Simulation summary

Al at the Σ9 (221)[1-10] symmetric tilt grain boundary in bcc Mo, one solute atom per 0.89 nm²
functional: r²SCAN
remark: this method missed its lab check
energy change on moving the solute from a substitutional site in bulk Mo to the most stable segregation site: -0.60 eV

Zr at the coincidence interface of Mo(001) with TiN(001), substituting on the most compressed Mo site, one solute atom per 0.79 nm², matched at 8:9 surface cells, rotated by 45°, TiN strained by -0.7% and -0.7%
functional: r²SCAN
remark: not checked against measurements; an idealized interface, with no sites tried inside the TiN
energy of the segregated solute minus that of the solute on a substitutional site in bulk Mo: 0.26 eV

Re segregant at the Al-terminated Mo(110)/α-Al2O3(0001) coincidence interface, one solute per 0.77 nm² of interface, lattice-matched at 11:4 surface cells with a 7.1° twist, mismatch strain of 2.4% and -3.9% taken up by Al2O3
functional: RPBE
remark: not checked against measurements; an idealized interface, with no sites tried inside the Al2O3; the cell's two interfaces act on each other across the thin layer
energy change on moving the solute from a substitutional site in bulk Mo to the most stable segregation site: -0.34 eV

silicon at the coincidence-lattice interface between Mo(110) and bcc Ta(110), substituting on the most compressed Mo site, one solute atom per 0.63 nm², matched at 9:8 surface cells, rotated by 19.5°, Ta strained by 1.1% and 1.1%
functional: r²SCAN
remark: not checked against measurements; an idealized interface, with no sites tried inside the Ta; an atom of the conductor has entered the other material
energy of the segregated solute minus that of the solute on a substitutional site in bulk Mo: 0.03 eV